crystal & space group & theory & result \\
\hline
Fe₂CrO₅ & C2/c & r²SCAN+U & average Bader volume of Fe 7.7 Å^3; average Bader volume of Cr 6.8 Å^3; average Bader volume of O 11.8 Å^3 \\
CoS (cobalt(II) sulfide) & C2/m & HSE06 hybrid DFT & computed Eg 0.9 eV \\
TiV₄Cr & P2₁/m & r2SCAN meta-GGA & electronic density of states at the Fermi level N(EF) 0.78 per eV per atom \\
La₅GeTe₄ & I4/m & r²SCAN+rVV10 & occupied Ge 4p band centre relative to EF -1.62 eV; 5s-projected electron count per Te site in the occupied bands 1.6; occupied Te 5s band centre relative to EF -12.12 eV; 5p-projected electron count per Te site in the occupied bands 4.4; occupied Te 5p band centre relative to EF -3.87 eV \\
C₂₈H₂₄N₆ & P1̄ & r²SCAN+rVV10 & hole mass mh at 12° off the b-axis 6.0 m_e; mh at 17° to [100] 8.1 m_e; hole eff. mass (20° from ab-plane normal) 19 m_e \\
Mn₂NiGe & P4/mmm & r2SCAN meta-GGA & formation energy -0.2 eV per atom \\
TlAg₆O₈(NO₃) & Fmm2 & r2SCAN meta-GGA & mean Bader charge on thallium atoms 1.60 e; mean Bader charge on silver atoms 1.08 e; mean Bader charge on nitrogen atoms 0.87 e; mean Bader charge on oxygen atoms -0.81 e \\
NiCuZn & C2/c & r2SCAN meta-GGA & ρλ figure of merit along the worst transport axis 10.9 ×10⁻¹⁶ Ω m² \\